DFT results

Compound & Symmetry & System & Theory & Remark & Result \\
\hline
monoclinic zirconia & P2$_{1}$/c & carbon–niobium defect pair (CO–NbZr), ground-state configuration in each charge state & DFT-HSE06 & the supercell may bias an open shell's anisotropy; not checked against measurements & (-1/-2) charge transition level above the VBM at -1.5% hydrostatic volume change 4.925 eV; (-1/-2) charge transition level above the VBM at +1.5% hydrostatic volume change 4.800 eV; Fermi level above E$_{V}$ at which the stable charge state changes between -1 and -2, with -2% biaxial strain in the (001) plane 5.080 eV; Fermi level above E$_{V}$ at which the stable charge state changes between -1 and -2, with +2% biaxial strain in the (001) plane 4.681 eV; Fermi level above E$_{V}$ at which the stable charge state changes between -1 and -2, at -1% strain under uniaxial stress along [100] 4.913 eV; Fermi level above E$_{V}$ at which the stable charge state changes between -1 and -2, at +1% strain under uniaxial stress along [100] 4.791 eV \\
gallium phosphide & - & gallium-site ruthenium (RuGa), ground-state configuration in each charge state & DFT-HSE06 & not checked against measurements & (+1/0) charge transition level above the VBM at -1.5% hydrostatic volume change 0.857 eV; (+1/0) charge transition level above the VBM at +1.5% hydrostatic volume change 0.872 eV; ε(+1/0) − E$_{VBM}$ at -2% (001) biaxial strain, lowest-energy orientation 0.690 eV; ε(+1/0) − E$_{VBM}$ at +2% (001) biaxial strain, lowest-energy orientation 0.667 eV; Fermi level above E$_{V}$ at which the stable charge state changes between +1 and 0, for the lowest-energy defect orientation at -1% strain under uniaxial stress along [110] 0.785 eV; Fermi level above E$_{V}$ at which the stable charge state changes between +1 and 0, for the lowest-energy defect orientation at +1% strain under uniaxial stress along [110] 0.782 eV \\
ordered Hf$_{0.5}$Zr$_{0.5}$O$_{2}$ & Pc & magnesium–vacancy defect pair (MgHf–VO), ordered alloy, ground-state structure in each charge state & DFT-HSE06 & the supercell may bias an open shell's anisotropy; a doubtful electronic state; its two charges lie on unlike sites or axes; not checked against measurements & (-1/-2) charge transition level above the VBM at -1.5% hydrostatic volume change 4.508 eV; (-1/-2) charge transition level above the VBM at +1.5% hydrostatic volume change 4.565 eV; Fermi level above E$_{V}$ at which the stable charge state changes between -1 and -2, with -2% biaxial strain in the (001) plane 4.571 eV; Fermi level above E$_{V}$ at which the stable charge state changes between -1 and -2, with +2% biaxial strain in the (001) plane 4.537 eV; Fermi level above E$_{V}$ at which the stable charge state changes between -1 and -2, at -1% strain under uniaxial stress along [100] 4.527 eV; Fermi level above E$_{V}$ at which the stable charge state changes between -1 and -2, at +1% strain under uniaxial stress along [100] 4.540 eV \\
4H-silicon carbide & - & phosphorus–carbon defect pair (P$_{\mathrm{Si}}$–C$_{\mathrm{i}}$), ground-state configuration in each charge state & DFT-HSE06 & not checked against measurements & (0/-1) charge transition level above the VBM at -1.5% hydrostatic volume change 2.025 eV; (0/-1) charge transition level above the VBM at +1.5% hydrostatic volume change 2.003 eV; Fermi level above E$_{V}$ at which the stable charge state changes between 0 and -1, with -2% biaxial strain in the (001) plane 1.934 eV; Fermi level above E$_{V}$ at which the stable charge state changes between 0 and -1, with +2% biaxial strain in the (001) plane 1.892 eV; Fermi level above E$_{V}$ at which the stable charge state changes between 0 and -1, for the lowest-energy defect orientation at -1% strain under uniaxial stress along [100] 1.919 eV; Fermi level above E$_{V}$ at which the stable charge state changes between 0 and -1, for the lowest-energy defect orientation at +1% strain under uniaxial stress along [100] 1.961 eV \\
zinc-blende InP & F-43m & Cd on In's site next to a vacancy of P, in its lowest form at each charge & DFT-HSE06 & - & (+2/0) charge transition level above the VBM at -1.5% hydrostatic volume change 0.385 eV; (+2/0) charge transition level above the VBM at +1.5% hydrostatic volume change 0.603 eV; ε(+2/0) − E$_{VBM}$ at -2% (001) biaxial strain, lowest-energy orientation 0.247 eV; ε(+2/0) − E$_{VBM}$ at +2% (001) biaxial strain, lowest-energy orientation 0.485 eV; Fermi level above E$_{V}$ at which the stable charge state changes between +2 and 0, for the lowest-energy defect orientation at -1% strain under uniaxial stress along [110] 0.390 eV; Fermi level above E$_{V}$ at which the stable charge state changes between +2 and 0, for the lowest-energy defect orientation at +1% strain under uniaxial stress along [110] 0.496 eV \\
disilicon dinitride oxide & Cmc2$_{1}$ & carbon–vacancy defect pair (CN–VO), ground-state configuration in each charge state & DFT-HSE06 & the supercell may bias an open shell's anisotropy; not checked against measurements & (0/-1) charge transition level above the VBM at -1.5% hydrostatic volume change 2.694 eV; (0/-1) charge transition level above the VBM at +1.5% hydrostatic volume change 2.625 eV; Fermi level above E$_{V}$ at which the stable charge state changes between 0 and -1, with -2% biaxial strain in the (001) plane 2.786 eV; Fermi level above E$_{V}$ at which the stable charge state changes between 0 and -1, with +2% biaxial strain in the (001) plane 2.587 eV; Fermi level above E$_{V}$ at which the stable charge state changes between 0 and -1, at -1% strain under uniaxial stress along [100] 2.674 eV; Fermi level above E$_{V}$ at which the stable charge state changes between 0 and -1, at +1% strain under uniaxial stress along [100] 2.634 eV \\
quartz (silica) & P3$_{2}$21 & aluminum–fluorine defect pair (Al$_{\mathrm{Si}}$–F$_{\mathrm{i}}$), ground-state configuration in each charge state & DFT-HSE06 & the pair may not be bound; the supercell may bias an open shell's anisotropy; not checked against measurements & (-1/-2) charge transition level above the VBM at -1.5% hydrostatic volume change 3.455 eV; (-1/-2) charge transition level above the VBM at +1.5% hydrostatic volume change 3.465 eV; Fermi level above E$_{V}$ at which the stable charge state changes between -1 and -2, with -2% biaxial strain in the (001) plane 3.441 eV; Fermi level above E$_{V}$ at which the stable charge state changes between -1 and -2, with +2% biaxial strain in the (001) plane 3.482 eV; Fermi level above E$_{V}$ at which the stable charge state changes between -1 and -2, for the lowest-energy defect orientation at -1% strain under uniaxial stress along [100] 3.433 eV; Fermi level above E$_{V}$ at which the stable charge state changes between -1 and -2, for the lowest-energy defect orientation at +1% strain under uniaxial stress along [100] 3.442 eV \\
theta-Al2O3 & C2/m & N on O's site next to Si on Al's site, in its lowest form at each charge & DFT-HSE06 & the pair may not be bound; the supercell may bias an open shell's anisotropy; not checked against measurements & (+2/+1) charge transition level above the VBM at -1.5% hydrostatic volume change 0.457 eV; (+2/+1) charge transition level above the VBM at +1.5% hydrostatic volume change 0.539 eV; Fermi level above E$_{V}$ at which the stable charge state changes between +2 and +1, with -2% biaxial strain in the (001) plane 0.164 eV; Fermi level above E$_{V}$ at which the stable charge state changes between +2 and +1, with +2% biaxial strain in the (001) plane 0.809 eV; Fermi level above E$_{V}$ at which the stable charge state changes between +2 and +1, at -1% strain under uniaxial stress along [100] 0.393 eV; Fermi level above E$_{V}$ at which the stable charge state changes between +2 and +1, at +1% strain under uniaxial stress along [100] 0.601 eV \\
beta-silicon nitride & - & boron–magnesium defect pair (BSi–MgSi), ground-state configuration in each charge state & DFT-HSE06 & the supercell may bias an open shell's anisotropy; its two charges lie on unlike sites or axes; not checked against measurements & (0/-2) charge transition level above the VBM at -1.5% hydrostatic volume change 1.050 eV; (0/-2) charge transition level above the VBM at +1.5% hydrostatic volume change 1.088 eV; Fermi level above E$_{V}$ at which the stable charge state changes between 0 and -2, with -2% biaxial strain in the (001) plane 0.847 eV; Fermi level above E$_{V}$ at which the stable charge state changes between 0 and -2, with +2% biaxial strain in the (001) plane 1.336 eV; Fermi level above E$_{V}$ at which the stable charge state changes between 0 and -2, for the lowest-energy defect orientation at -1% strain under uniaxial stress along [100] 1.042 eV; Fermi level above E$_{V}$ at which the stable charge state changes between 0 and -2, for the lowest-energy defect orientation at +1% strain under uniaxial stress along [100] 1.102 eV \\
rhombohedral LaAlO3 & R-3c & Sr on La's site next to Sr on La's site, in its lowest form at each charge & DFT-HSE06 & rough, as the host's stress is far from linear; the pair may not be bound; depends on the cell's size; not checked against measurements & (0/-2) charge transition level above the VBM at -1.5% hydrostatic volume change 0.352 eV; (0/-2) charge transition level above the VBM at +1.5% hydrostatic volume change 0.438 eV; Fermi level above E$_{V}$ at which the stable charge state changes between 0 and -2, for the lowest-energy defect orientation at -1% strain under uniaxial stress along [100] 0.304 eV; Fermi level above E$_{V}$ at which the stable charge state changes between 0 and -2, for the lowest-energy defect orientation at +1% strain under uniaxial stress along [100] 0.382 eV \\
m-hafnium oxide & - & tin–nitrogen defect pair (Sn$_{\mathrm{Hf}}$–N$_{\mathrm{i}}$), ground-state configuration in each charge state & DFT-HSE06 & not checked against measurements & (-1/-3) charge transition level above the VBM at -1.5% hydrostatic volume change 3.878 eV; (-1/-3) charge transition level above the VBM at +1.5% hydrostatic volume change 3.823 eV; Fermi level above E$_{V}$ at which the stable charge state changes between -1 and -3, with -2% biaxial strain in the (001) plane 3.753 eV; Fermi level above E$_{V}$ at which the stable charge state changes between -1 and -3, with +2% biaxial strain in the (001) plane 3.963 eV; Fermi level above E$_{V}$ at which the stable charge state changes between -1 and -3, at -1% strain under uniaxial stress along [100] 3.863 eV; Fermi level above E$_{V}$ at which the stable charge state changes between -1 and -3, at +1% strain under uniaxial stress along [100] 3.819 eV \\
gallium nitride & - & boron–scandium defect pair (BGa–ScGa), ground-state configuration in each charge state & DFT-HSE06 & not checked against measurements & (+1/0) charge transition level above the VBM at -1.5% hydrostatic volume change 0.294 eV; (+1/0) charge transition level above the VBM at +1.5% hydrostatic volume change 0.565 eV; Fermi level above E$_{V}$ at which the stable charge state changes between +1 and 0, with -2% biaxial strain in the (001) plane 0.026 eV; Fermi level above E$_{V}$ at which the stable charge state changes between +1 and 0, with +2% biaxial strain in the (001) plane 0.702 eV; Fermi level above E$_{V}$ at which the stable charge state changes between +1 and 0, for the lowest-energy defect orientation at -1% strain under uniaxial stress along [100] 0.388 eV; Fermi level above E$_{V}$ at which the stable charge state changes between +1 and 0, for the lowest-energy defect orientation at +1% strain under uniaxial stress along [100] 0.499 eV \\
carbon & Fd-3m & magnesium–sulfur defect pair (MgC–SC), ground-state configuration in each charge state & DFT-HSE06 & the spin is unsure & (+2/+1) charge transition level above the VBM at -1.5% hydrostatic volume change 0.200 eV; (+2/+1) charge transition level above the VBM at +1.5% hydrostatic volume change 0.310 eV; ε(+2/+1) − E$_{VBM}$ at -2% (001) biaxial strain, lowest-energy orientation 0.019 eV; ε(+2/+1) − E$_{VBM}$ at +2% (001) biaxial strain, lowest-energy orientation 0.135 eV; Fermi level above E$_{V}$ at which the stable charge state changes between +2 and +1, for the lowest-energy defect orientation at -1% strain under uniaxial stress along [110] 0.130 eV; Fermi level above E$_{V}$ at which the stable charge state changes between +2 and +1, for the lowest-energy defect orientation at +1% strain under uniaxial stress along [110] 0.182 eV \\
germanium & - & sulfur at a substitutional site (SGe), ground-state configuration in each charge state & DFT-HSE06 & - & (+2/+1) charge transition level above the VBM at -1.5% hydrostatic volume change 0.238 eV; (+2/+1) charge transition level above the VBM at +1.5% hydrostatic volume change 0.221 eV; ε(+2/+1) − E$_{VBM}$ at -2% (001) biaxial strain, lowest-energy orientation 0.131 eV; ε(+2/+1) − E$_{VBM}$ at +2% (001) biaxial strain, lowest-energy orientation 0.027 eV; Fermi level above E$_{V}$ at which the stable charge state changes between +2 and +1, for the lowest-energy defect orientation at -1% strain under uniaxial stress along [110] 0.159 eV; Fermi level above E$_{V}$ at which the stable charge state changes between +2 and +1, for the lowest-energy defect orientation at +1% strain under uniaxial stress along [110] 0.175 eV \\
zinc-blende GaSb & F-43m & Si on Sb's site next to a vacancy of Sb, in its lowest form at each charge & DFT-HSE06 & a charge isn't stable at this strain; not checked against measurements & (+2/0) charge transition level above the VBM at -1.5% hydrostatic volume change -0.022 eV; ε(+2/0) − E$_{VBM}$ at -2% (001) biaxial strain, lowest-energy orientation -0.229 eV; Fermi level above E$_{V}$ at which the stable charge state changes between +2 and 0, for the lowest-energy defect orientation at -1% strain under uniaxial stress along [110] -0.059 eV \\
zircon (ZrSiO$_{4}$) & - & fluorine–vacancy defect pair (FO–VSi), ground-state configuration in each charge state & DFT-HSE06 & the supercell may bias an open shell's anisotropy; not checked against measurements & (0/-3) charge transition level above the VBM at -1.5% hydrostatic volume change 2.732 eV; (0/-3) charge transition level above the VBM at +1.5% hydrostatic volume change 2.638 eV; Fermi level above E$_{V}$ at which the stable charge state changes between 0 and -3, with -2% biaxial strain in the (001) plane 2.724 eV; Fermi level above E$_{V}$ at which the stable charge state changes between 0 and -3, with +2% biaxial strain in the (001) plane 2.651 eV; Fermi level above E$_{V}$ at which the stable charge state changes between 0 and -3, for the lowest-energy defect orientation at -1% strain under uniaxial stress along [100] 2.703 eV; Fermi level above E$_{V}$ at which the stable charge state changes between 0 and -3, for the lowest-energy defect orientation at +1% strain under uniaxial stress along [100] 2.689 eV \\
Cu2O & Pn-3m & Cl on O's site next to a vacancy of O, in its lowest form at each charge & DFT-HSE06 & the supercell may bias an open shell's anisotropy; a charge isn't stable at this strain; not checked against measurements & (0/-1) charge transition level above the VBM at -1.5% hydrostatic volume change 1.403 eV; (0/-1) charge transition level above the VBM at +1.5% hydrostatic volume change 1.456 eV; ε(0/-1) − E$_{VBM}$ at -2% (001) biaxial strain, lowest-energy orientation 1.360 eV; ε(0/-1) − E$_{VBM}$ at +2% (001) biaxial strain, lowest-energy orientation 1.342 eV; Fermi level above E$_{V}$ at which the stable charge state changes between 0 and -1, for the lowest-energy defect orientation at -1% strain under uniaxial stress along [110] 1.385 eV; Fermi level above E$_{V}$ at which the stable charge state changes between 0 and -1, for the lowest-energy defect orientation at +1% strain under uniaxial stress along [110] 1.410 eV \\
silicon & - & antimony–carbon defect pair (Sb$_{\mathrm{Si}}$–C$_{\mathrm{i}}$), ground-state configuration in each charge state & DFT-HSE06 & - & (0/-1) charge transition level above the VBM at -1.5% hydrostatic volume change 1.017 eV; (0/-1) charge transition level above the VBM at +1.5% hydrostatic volume change 1.059 eV; ε(0/-1) − E$_{VBM}$ at -2% (001) biaxial strain, lowest-energy orientation 0.886 eV; Fermi level above E$_{V}$ at which the stable charge state changes between 0 and -1, for the lowest-energy defect orientation at -1% strain under uniaxial stress along [110] 0.957 eV; Fermi level above E$_{V}$ at which the stable charge state changes between 0 and -1, for the lowest-energy defect orientation at +1% strain under uniaxial stress along [110] 1.007 eV \\